Calculated properties

A sheet of In2Sb4Te9 was studied in RPBE, where its electron affinity equals 4.51 eV. A 2D form of Ge2MoCrTe6 (uniaxial strain of +2% in the sheet plane, transverse to the shortest primitive vector) was studied in rSCAN, where its electron affinity equals 4.83 eV.